First-principles data

Calculations on a Sr substitutional on Al in wurtzite aluminum nitride (charge 0, spin 1/2, about Cs symmetry, nucleus: N with 3 Al at 1.90 to 1.93 Å and 1 Sr at 2.28 Å, with the most spin) with PBEsol on HSE06 geometries yield a ¹⁴N Fermi contact hyperfine constant of 15.6 MHz, a ¹⁴N anisotropic hyperfine constant b (A∥ = a + 2b) of 25.6 MHz, a ¹⁴N quadrupole coupling constant e²qQ/h of 3.01 MHz and a net spin within the atom's Voronoi cell of 0.539 electrons.
Calculations on a C atom (bonded to 2 O and C, and to O of the surface) of intact adsorbed acetic acid on bare (111) surface of cubic bixbyite In₂O₃ (coverage 0.56 per nm²) with HSE06 ΔSCF on r²SCAN+rVV10 geometries (remark: not checked against measurements; at best metastable, as a reacted form is lower) yield a ΔBE(C 1s) vs. C bonded to 2 O and C in AcOH(g) of -2.15 eV.
With HSE06 on r²SCAN geometries, we obtain for a Ga atom (bonded to 4 O; 3.51 Å from the defect) at an O vacancy holding one H (charge +1; as H on metal; the missing O was bonded to 3 Ga; nearest metals Ga at 1.6 Å, Ga at 2.7 Å, Ga at 3.2 Å, Ga at 3.4 Å and Zn at 3.4 Å) in amorphous GaZnO_x (Ga/Zn = 2/1) (remark: such values missed their lab check; a learned potential made the glass) a ⁷¹Ga QCC (C_Q) of -24.8 MHz.
With ωB97M-V//r²SCAN+rVV10, we obtain for aniline adsorbed on bare β-Si3N4(10-10) (coverage 0.76 per nm², reacted: split into C6H6N (on Si) and H (on N), 1 N-H bond opened) (remark: not checked against measurements; other products may be lower) a reactive chemisorption energy, gas-phase reference (negative = exothermic) of -4.74 eV.